Computed values

* bare Ir(111) slab, surface Ir atom (bonded to 9 Ir, and to N of the adsorbate; 0.1 Å above the adsorbate-free surface's top heavy atom; one of 3 alike) beside the adsorbed product of the step Ta(NMe2)5 → Ta(NMe2)4* + NMe2*, coverage 0.98 per nm²: r²SCAN ΔSCF on r²SCAN+rVV10 geometries (remark: its lab check passed, but had no case like this; the product may have lower forms) BE(Ir 4f7/2) relative to the Fermi edge with single-line experimental calibration 60.70 eV, Ir 4f7/2 CLS relative to the substrate component -0.11 eV, initial-state term of ΔE<sub>B</sub>(Ir 4f7/2) relative to the substrate line -0.21 eV, final-state contribution to the Ir 4f7/2 core-level shift relative to the substrate peak 0.10 eV